DFT results

orthorhombic nickel germanide (001) surface, film thickness 11.5 Å by PBEsol -> work function 4.46 eV
Bi2Sb2S3Te3, substitutional Cl impurity at the S site (Cl_S) (next to 3 Sb) in a sheet, on 1 of 6 sublattice sites by PBE+D4 (remark: doubtful) -> work function 4.44 eV
Co2NiSi6 (101) surface (I4/mmm), film thickness 3.7 Å by PBE -> work function 4.80 eV
C54 titanium digermanide (100) surface (Fddd), film thickness 5.0 Å by PBEsol -> work function 4.03 eV
TiMo3N2 (010) surface (Imm2), film thickness 8.4 Å by PBEsol -> work function 3.96 eV
Ta2Nb2TeSe7, sheet by HSE06 (remark: doubtful: this k-mesh is coarse for a metal) -> work function 4.76 eV
C14 HfAl2 (P63/mmc), (10-10) surface, 9.0 Å film by PBE -> work function 3.60 eV
NiAg (11-20) surface (P-6m2), film thickness 9.6 Å by revPBE -> work function 4.13 eV
ZrCS (010) surface (C2/m), film thickness 7.2 Å by PBE -> work function 3.87 eV
CoNiGe2 (010) surface (Pmn21), film thickness 15.8 Å by PBE -> work function 4.64 eV
InBiPCl (R3m), two-dimensional structure, 1L by PBE+D3 (remark: doubtful) -> work function 5.28 eV
Sn2CGe (10-10) surface (P63mc), film thickness 16.9 Å by r2SCAN -> work function 4.75 eV
titanium monosilicide (TiSi), (100)-oriented slab, approximately 10 Å thick, with Al on the outermost Si sites by PW91 -> work function 3.35 eV
AuInSn (110) surface (I4mm), film thickness 11.6 Å by PBE -> work function 4.22 eV
chromium tantalate (CrTaO4) (Cmmm), (100) face, film thickness 6.5 Å by vdW-DF-C09 -> work function 5.05 eV
CdO (Fm-3m), (110) surface, 20.3 Å film by PBE -> work function 4.96 eV